Q: What does MEAM (force field) give for tetragonal VPd (P4/mmm, No. 123)?
A: The volume is 14.4 Å³ per atom.

Q: What does HSE06 give for the (100) surface of Ba6Mg2In (Fmmm) (12.1 Å film) (remark: doubtful: it includes the strain energy of another functional's geometry)?
A: The surface energy is 0.36 J m⁻².